| Formula | Space group | System | Method | Remark | Result |
|---|---|---|---|---|---|
| the reaction Ni(iPr-dad)2* → Ni(iPr-dad)* + iPr-dad* on Al/Ni-terminated NiAl(110) | - | iPr-dad: 1,4-diisopropyl-1,4-diazabutadiene | optB88-vdW//rev-vdW-DF2 | this method puts whole depositions too far uphill | ΔE_rxn (species adsorbed separately) -1.50 eV |
| α-quartz SiO2 | P3221 | P on O's site, net spin 1 μB at charge +2 and 2 μB at charge +1, in a metastable form at charge +1 | DFT-r2SCAN | it has rearranged away from the named sites; a lower electronic state was found; one vibration describes it poorly; such values missed their lab check | Huang–Rhys factor in charge state +2, starting from the geometry of charge state +1 42; effective phonon energy ħΩ in charge state +2, along the +2/+1 configuration coordinate 32 meV; Huang–Rhys factor in charge state +1, starting from the geometry of charge state +2 190; effective phonon energy ħΩ in charge state +1, along the +2/+1 configuration coordinate 15 meV; luminescence band width at 0 K for capture of an electron by the defect with charge +2 0.69 eV |
| gaseous Se(OMe)⁻ | - | singlet, anion of: methoxoselenium | ωB97X-D3(BJ) | - | vibrational zero-point energy 1.115 eV; ω_min (harmonic) 221 cm^-1; highest harmonic frequency ω_max 3013 cm^-1 |
| Si2N2O on (001)-oriented Si | - | Si dangling bond (backed by three Si, a centre of the Pb family) near the interface, 0.8 Å into the Si from interface 1, total charge 0, reaction: Si-H + HF → Si-F + H2 | RPBE + transition-state theory with a kT/h prefactor | one path at one site in one model; an end point may not be fully relaxed; not checked against measurements | log10(k_rev/s⁻¹) with zero-point energy correction at 125 °C 0.1; log10(k_rev/s⁻¹) with zero-point energy correction at 400 °C 5.6 |
| first transition structure for H3O⁺-assisted scission of the Ga-N bond of Ga(OH)2(H2O)-NHGa(OH)2(H2O), a molecular model of GaN, by HF in water | - | 3 further explicit waters, etchant at 1 mol/L, its parts already together, a path on which the metal first binds the new group; at this point: Ga-F forms | ωB97M-V/SMD//B3LYP-D4 | - | Ga-N WBO (bond to leaving group) 0.56; charge of the central Ga in Knizia's intrinsic atomic orbital scheme 1.40 e; IAO charge q(N) of the leaving atom -0.94 e; Wiberg bond order of the Ga–F bond being formed 0.14 |
| tungstenite (tungsten(IV) sulfide) | P6_3/mmc | H interstitial neighboring a S vacancy (H_i–V_S), 2H phase, at the experimental lattice parameters, q = +1 | DFT-r2SCAN | - | q_Bader(W) averaged over 3 atoms 2.2 Å from the defect center 1.30 e; atoms-in-molecules (AIM) charge of one sulfur atom 2.9 Å from the defect's center -0.64 e; q_Bader(S) averaged over 6 atoms 3.1 Å from the defect center -0.67 e; q_Bader(S) averaged over 3 atoms 3.8 Å from the defect center -0.68 e; q_Bader(W) averaged over 2 atoms 3.8 Å from the defect center 1.36 e; q_Bader(S) averaged over 5 atoms 4.2 Å from the defect center -0.64 e |
| non-crystalline Al2O3 with 7.2 surface OH groups per square nanometer | - | reaction O-H* + AlMe2(OiPr) → O-AlMe2* + iPrOH (AlMe2(OiPr) = isopropoxodimethylaluminium) at a full inhibitor layer of acetic acid (bound by AcOH + OH* → C2H3O2* + H2O; 5.4 per nm²), less one molecule per cell,, supercell area of 1.11 nm² | r²SCAN+rVV10 | one patch of a glass that a learned potential made; the reference layer relaxed to a lower form; the slab has a lower form | qB(reacting H, TS) from Bader charge analysis 0.62 e; qB(reacting Al, TS) from Bader charge analysis 2.44 e |
| surface-bound CH2NH on silicon-terminated tetragonal MoSi2(112) | - | - | rev-vdW-DF2 | - | change in zero-point energy upon adsorption 0.07 eV; net charge of the adsorbed species by Bader analysis -1.31 e; work-function difference between the surface with and without the adsorbate, one adsorbate per 1.24 nm² -0.28 eV; top harmonic vibrational frequency of the adsorbed species 3380 cm^-1 |
| reaction Ni(iPr-amd)* → Ni(CH3CH(CH3)NC(CH3)NC(CH3)CH3)* + H* on Ni-terminated δ-Ni2Si(100) (axes b < a < c) | - | iPr-amd: N,N'-diisopropylacetamidinate | harmonic transition-state theory on optB88-vdW//rev-vdW-DF2 | the same calculation in rev-vdW-DF2 missed its lab check on barriers | decadic logarithm of the forward rate coefficient in s⁻¹ at 200 °C 7.3; decadic logarithm of the forward rate coefficient in s⁻¹ at 300 °C 8.5; decadic logarithm of the forward rate coefficient in s⁻¹ at 400 °C 9.3; log10 of the reverse rate constant in s⁻¹ at 300 °C, per site at unit coverages 8.3 |
| isolated neutral Ir–Ir atom pair | - | lowest-energy state found, with respect to the isolated atoms | scalar-relativistic PBE0 | not checked against measurements; lacks spin-orbit coupling, which matters here | interaction potential at an internuclear distance of 1.1 Å 185.5 eV; interaction potential at an internuclear distance of 1.2 Å 111.6 eV; interaction potential at an internuclear distance of 1.3 Å 66.22 eV; interaction potential at an internuclear distance of 1.4 Å 38.38 eV; interaction potential at an internuclear distance of 1.5 Å 21.34 eV; interaction potential at an internuclear distance of 1.6 Å 10.98 eV |
| In adsorbed on free-standing monolayer 1T-HfS2 | - | - | rev-vdW-DF2 | depends on the cell's size; not checked against measurements | binding energy of the free neutral atom to the sheet (positive if bound) 2.34 eV |
| elementary step CH2C* → CH2* + C* on the Si termination of MnP-type RhSi(011) in the b < a < c cell setting | - | - | r²SCAN+rVV10//rev-vdW-DF2 | not checked against measurements | ΔE_rxn (species adsorbed separately) 1.04 eV |
| the fourth transition state in the aqueous cleavage of the Si-N bond of Si(OH)3-NH2 (a cluster model of silicon nitride) by F⁻ | - | 1 further explicit water, etchant at 1 mol/L, associative path; at this point: Si-N breaks | B3LYP-D4/C-PCM | - | Si–N distance to the leaving group 2.371 Å; abs(ν_imag) 172 cm^-1 |
| coincidence interface of Ir(111) with N-terminated TiN(111) | - | periodic interface cell with 16:13 surface cells, 13.9° between the lattices, TiN strain 0.8% × 0.8% | r²SCAN+rVV10 | the same calculation in r2SCAN missed its lab check; an idealized interface | work of adhesion per unit area 2.51 J/m²; work of separation for a clean split at the interface, with no atoms transferred between the faces 3.21 J/m² |
| gas-phase abstraction Al(N(CH3)2)3 + OH → Al(CH3NCH2)(N(CH3)2)2 + H2O | - | - | PBE0-D3(BJ)//ωB97X-D3(BJ) | - | enthalpy change of the reaction at 298 K -113.8 kJ/mol |
| amorphous Si3N4 with 4.3 NH2 and 4.3 NH per 100 Å² of surface | - | SiCl4 adsorbed, supercell area of 1.16 nm² | transition-state theory on ωB97M-V//r²SCAN+rVV10 | not checked against measurements; includes a surface proton's move; one patch of a glass that a learned potential made; the slab has a lower form | Arrhenius activation energy Ea,des for desorption of the intact molecule, T = 250 °C 0.99 eV; decadic logarithm of the molecular desorption rate constant in s⁻¹ at 150 °C 5.0; decadic logarithm of the molecular desorption rate constant in s⁻¹ at 250 °C 7.3; decadic logarithm of the molecular desorption rate constant in s⁻¹ at 350 °C 8.8; decadic logarithm of the molecular desorption rate constant in s⁻¹ at 450 °C 9.9 |
| the aqueous cleavage of the Si-Si bond of SiF3-SiH3 (a cluster model of silicon) by HF | - | 3 further explicit waters, etchant at 1 mol/L, associative path | r²SCAN-D4/SMD//B3LYP-D4 | this method missed its lab check | reactant-complex free energy at 25 °C, referenced to the free reactants 22.1 kJ/mol; G(TS1) − ΣG(isolated reactants) at 25 °C (Si–F bond formation and 2 H transfers) 22.9 kJ/mol; G_rel of the intermediate (adduct, 25 °C, separated reactants as reference) 4.1 kJ/mol; Gibbs energy of the second transition state relative to the separated reactants (Si-O forms, Si-Si breaks and H transfer, 25 °C) 94.1 kJ/mol; ΔG(separated reactants → product complex) at 25 °C -104.0 kJ/mol |
| abstraction RhCl(PF3)2(g) + SiH3(g) → Rh(PF3)2(g) + SiH3Cl(g) | - | - | ωB97M-V//ωB97X-D3(BJ) | this method missed its lab check on transition metals' reaction enthalpies | enthalpy change of the reaction at 298 K -108.9 kJ/mol; ΔGr at 1 bar and 100 °C -112.9 kJ/mol; ΔGr at 1 bar and 200 °C -114.3 kJ/mol; ΔGr at 1 bar and 300 °C -115.7 kJ/mol; ΔGr at 1 bar and 400 °C -117.2 kJ/mol |
| gaseous AlH3(NCMe) | - | name: (acetonitrile)trihydridoaluminium | PBE0-D3(BJ)//ωB97X-D3(BJ) | not checked against measurements | vertical ionisation energy (VIE) 9.42 eV; ionization energy (adiabatic) 8.32 eV; adiabatic electron affinity (AEA) 0.60 eV; E(neutral) − E(anion) at the anion's equilibrium geometry 2.06 eV |
| In-Ga-Zn oxide (amorphous, 2:2:1 metal atomic ratio) | - | In atom (bonded to 6 O at 2.08 to 2.35 Å), undefected host, quenched structure no. 2 | HSE06 on r²SCAN geometries | such values missed their lab check, which had only other elements; a learned potential made the glass; the sign means little, as η is near 1 | ¹¹⁵In quadrupolar coupling constant C_Q -196 MHz |
| nickel–cesium neutral-atom pair in isolation | - | lowest-energy state found, with respect to the isolated atoms | scalar-relativistic ωB97M-V | not checked against measurements | interaction potential at an internuclear distance of 2.2 Å 0.030 eV |
| amorphous In-Ga-Zn oxide (In:Ga:Zn = 1:2:1) | - | O atom (bonded to 1 In and 2 Ga; 3.74 Å from the defect) at an O vacancy (charge +2; the missing O was bonded to 2 Ga and 1 Zn; nearest metals Zn at 2.1 Å, Ga at 2.7 Å, Ga at 2.9 Å, Ga at 3.3 Å and Ga at 3.3 Å) | DFT-r2SCAN | such values missed their lab check; a learned potential made the glass; includes a lasting rearrangement of the glass | ¹⁷O C_Q 5.61 MHz; η (EFG) 0.21 |
| Si | Fd-3m | recoiling Si atom, bonded to 4 Si, 144-atom cell at 0 K, kicked along [-0.17 -0.23 1], 39° from pointing at a bonded neighbour, on a line that passes 1.5 Å from the Si atom 1.8 Å ahead | r²SCAN molecular dynamics | - | maximum kinetic energy of any atom other than the PKA at a recoil energy of 20.6 eV 3.4 eV |
| wurtzite gallium mononitride | P6_3mc | Os replacing Ga (Os_Ga), total spin moment of 1 μB in the +2 charge state and 0 μB in the +1 charge state | DFT-HSE06 | - | E(+2/+1) - E_VBM 1.02 eV; E_CBM - E(+2/+1) 2.20 eV |
| a-InGaO (In:Ga = 1:2) | - | O atom (bonded to 3 In and 1 Ga; 3.63 Å from the defect) at interstitial H (charge +1; as a hydroxyl; nearest metals Ga at 2.4 Å, Ga at 2.5 Å, In at 2.6 Å, In at 2.9 Å and In at 3.1 Å) | DFT-r2SCAN | such values missed their lab check; a learned potential made the glass | ¹⁷O C_Q 2.74 MHz; η (EFG) 0.65 |
| diffusion of H toward the bulk at the Al/Ir-terminated IrAl(110) surface | - | the most weakly bound atom of an adsorbed layer of 9.8 H atoms/nm² (5 per cell), with the others left on the surface, from its most stable site on the surface to that up to 2.15 Å deep, no tunneling | BEEF-vdW + harmonic transition-state theory on rescaled rev-vdW-DF2 geometries and vibrations | not checked against measurements; the saddle leads to a state with another adatom moved | decimal logarithm of the rate constant k in reciprocal seconds at 200 °C -1.7; decimal logarithm of the rate constant k in reciprocal seconds at 300 °C 0.9; decimal logarithm of the rate constant k in reciprocal seconds at 400 °C 2.7 |
| nickel–strontium neutral-atom pair in isolation | - | lowest-energy state found, with respect to the isolated atoms | scalar-relativistic ωB97M-V | not checked against measurements | interaction potential at an internuclear distance of 2 Å 0.216 eV |
| vacancy-compensated Ca-doped Pca2₁ HfO2, Ca on 3.12% of cation sites and vacancies on 1.56% of O sites | - | ε = 0% (biaxial), (111) film, Hf31CaO63 SQS supercell, uniform P reversal, spacer and polar layers trading places | r²SCAN+rVV10 | this method missed its lab check; another path to the same state is lower; real films switch at far lower fields | intrinsic coercive field from the maximum slope of the switching path, forward 15.4 MV/cm; intrinsic coercive field from the maximum slope of the switching path, backward 13.6 MV/cm |
| one N atom replacing one O atom in amorphous In-Ga oxide (In:Ga atomic ratio 3:1) | - | O site, d(Ga–O) = 1.93, 1.93 Å and d(In–O) = 2.13 Å in the defect-free cell | DFT-HSE06 | a learned potential made the glass; not checked against measurements, and a related check on crystals missed; one site in one model | energy of the oxygen vacancy filling reaction with half a molecule of N2 (defect charge 0 unfilled and -1 filled, Fermi level at the conduction band minimum, negative if favoured) 0.77 eV; energy of the oxygen vacancy filling reaction with half a molecule of N2 (defect charge +2 unfilled and -1 filled, Fermi level at the conduction band minimum, negative if favoured) 1.87 eV |
| In-Ga-Zn oxide (amorphous, 3:1:1 metal atomic ratio) | - | O atom (bonded to 3 In; 3.81 Å from the defect) at an O vacancy (charge +2; the missing O was bonded to 4 In; nearest metals In at 2.3 Å, In at 2.4 Å, In at 2.5 Å, In at 2.6 Å and In at 3.6 Å) | HSE06 on r²SCAN geometries | such values missed their lab check; a learned potential made the glass | ¹⁷O C_Q -4.66 MHz |
| gas-phase reaction SnH3(NCO) → SnH2 + HNCO | - | - | transition-state theory on CCSD(T)//PBE0-D3(BJ) | not checked against measurements | log10 k_uni (s⁻¹) in the high-pressure limit at 200 °C -10.8; log10 k_uni (s⁻¹) in the high-pressure limit at 300 °C -6.6; log10 k_uni (s⁻¹) in the high-pressure limit at 400 °C -3.6 |
| Al-doped InGaZnO4 (R3m, 6.25% of In sites, 7.7×10²⁰ cm⁻³) | - | layered Ga/Zn ordering, periodically repeated neutral impurities, r2SCAN lattice of the pure host crystal, spin-orbit coupling not included | LAK on r²SCAN geometries | not checked against measurements | v_doped/v_undoped (conduction band velocity, supercell folding corrected, at the filling level for one electron per dopant) 0.99; unfolded conduction-band spectral weight at the Fermi level expected for one electron per dopant 99 %; aluminum admixture in the conduction band at the level reached if each dopant gave one electron 0.4 %; percentage contribution of the replaced atom to the undoped conduction band, at the level it would fill to if each dopant gave one electron 1.8 % |